Compound	Space group	System	measured	Method	Remark	Result
AlCa2Sr	#99	-	-	rMS-RPBEl	-	density of states within about 0.2 eV of the Fermi level 0.736 states/eV per atom; mean Fermi velocity 4.075 10⁵ m/s
Ag3Ti3S8	#166	neutral Ti on the Ag site (Ti_Ag) (4-fold site), 28-atom cell, chemical potentials of the pure elements	-	HSE06	doubtful: it includes the strain energy of another functional's geometry	defect formation energy -2.69 eV
Ir5Co4	I4/mmm	(110) surface, 11.0 Å film	-	PET-OMat-S (machine-learned potential)	not the ground state	surface energy 2.66 J/m²
SnRh5YP2	#123	neutral N interstitial (N_i), 36-atom simulation cell	-	HISS	-	density of states within about 0.4 eV of the Fermi level 0.238 states/eV per atom
Ca4S3	#166	(10-11) surface, 10.2 Å slab	-	PET-OMat-S (machine-learned potential)	-	surface energy 0.81 J/m²
ZnMnLa2N	#123	neutral Zn on the La site (Zn_La), 30-atom simulation cell	-	r2SCAN+rVV10	-	density of states within about 0.4 eV of the Fermi level 0.596 states/eV per atom; net spin moment of the cell 0.001 μB; largest spin moment on one atom 3.178 μB
Hf2WIrO8	Cmm2	(010) surface, 10.2 Å film	-	r2SCAN-L	-	density of states within about 0.2 eV of the Fermi level 0.185 states/eV per atom
Sn3Pd2PtY3	#189	(10-10) surface, 19.3 Å slab	-	r2SCAN	-	density of states within about 0.2 eV of the Fermi level 0.452 states/eV per atom
orthorhombic CuGeO3	Pmma	sheet, 1 layer	-	HSE12	not the ground state	largest spin moment on one atom 0.782 μB
NiZrGe	#186	(10-10) surface, 10.6 Å slab	-	r2SCAN	-	work function 4.80 eV
KIO2F2	Pca21	Ir substituting for I, 1 in 4	-	HSE06	doubtful	calculated widest gap near the Fermi level 1.697 eV
InP	P42/mnm	(100) surface, 17.9 Å film	InP (F-43m): electron affinity 4.3 eV ((100) face, cleaned and annealed surface, UV photoemission)	r2SCAN	-	electron affinity 4.10 eV
Sn5Se6	#12	In at the Sn position (In_Sn) (site 3 of 3), 20% In doping	-	mBEEF	-	density of states within about 0.4 eV of the Fermi level 0.329 states/eV per atom
Mg2LaPd	Cmcm	Pb substituting for Mg, 1 in 12	-	r2SCAN	-	lattice constant a 4.423 Å; lattice constant b 10.41 Å; lattice constant c 8.297 Å; mean distance from the doped site to its 12 nearest neighbours 3.260 Å; change in volume per atom 0.418 %
GaVO3	#63	(010) surface, 12.1 Å slab	-	BEEF-vdW	not the ground state	work function 3.95 eV
barium uranate	#57	-	-	r2SCAN	-	calculated widest gap near the Fermi level 2.373 eV; calculated gap between filled and empty levels 2.373 eV
Pd3Se	#63	(100) surface, 7.7 Å slab	-	r2SCAN+SOC	-	work function 4.20 eV
Ti5NbC3	C2/m	Mg substituting for Ti (site 2 of 4), 1 in 20	-	PBEsol	-	density of states within about 0.4 eV of the Fermi level 0.648 states/eV per atom
Co2CsS2	#139	(100) surface, 5.6 Å slab	-	PBEsol	-	net moment 0.00 μB per atom
RuIr5Ta2Si4	#139	-	-	HISS	-	calculated band gap 0.00 eV
Rh4YGe2	#136	-	-	PBEsol	-	density of states within about 0.4 eV of the Fermi level 0.676 states/eV per atom; shear modulus (Hill average) 65.44 GPa; Young's modulus (Hill average) 176.4 GPa; elastic constant C11 233.5 GPa; elastic constant C12 183.9 GPa; elastic constant C13 149.7 GPa
Zr4C2TeSe	#187	(11-20) surface, 8.7 Å slab	-	LDA	-	density of states within about 0.2 eV of the Fermi level 0.569 states/eV per atom
Al2AuPtLa	-	(100) surface slab, ≈9-Å-thick layer with the outermost Al substituted by Ga, indices in the ordered crystal's lattice basis	-	PBEsol	-	mean distance to the nearest neighbour 2.631 Å; height between the outermost atoms 6.897 Å; distance from a replaced site to the nearest atom of the rest of the film 2.522 Å
strontium monofluorophosphate	#14	neutral O vacancy defect (Vac_O) (site 2 of 3), 24-atom simulation cell	-	r2SCAN	-	mean outward shift of the defect site's first shell of neighbours -0.200 Å; largest shift of a host atom 0.210 Å
Sr4Li4AsP3	#6	-	-	GW (G0W0 from HSE06)	-	calculated band gap 2.24 eV
Ga3In2AsSb4	#44	neutral Ga on the In site (Ga_In) (next to 2 As and 2 Sb), 30-atom simulation cell	-	r2SCAN0	-	calculated widest gap near the Fermi level 1.068 eV; calculated gap between filled and empty levels 1.068 eV
Ni2CoMo2Si4	#164	(10-10) surface, 9.8 Å slab	-	r2SCAN	-	mean distance to the nearest neighbour 2.313 Å; distance between the film's outermost nuclei 8.910 Å; shortest distance between two atoms 2.148 Å
TaSeTe	#156	-	-	r2SCAN+D3(BJ)	-	lattice constant a 3.583 Å; lattice constant c 6.615 Å; density 8.752 g/cm³; mean distance to the nearest neighbour 2.659 Å; mean spacing of the layers 6.615 Å
BiYLa3Sb3	#38	-	-	PET-OMat-S (machine-learned potential)	-	volume 34.3 Å³ per atom
CuSbSTe	#12	-	-	rev-vdW-DF2	doubtful: the gap is so narrow that the bands may be inverted	mean electron mass 0.06 electron masses
Ga2Ag2S3Te	#5	P at the S position (P_S) (site 1 of 2), sublattice concentration 1/12	-	LDA	doubtful: it includes the strain energy of another functional's geometry	substitution energy 1.59 eV
Cu2Rh3Y	#191	-	-	HSE06	-	density of states within about 0.4 eV of the Fermi level 0.647 states/eV per atom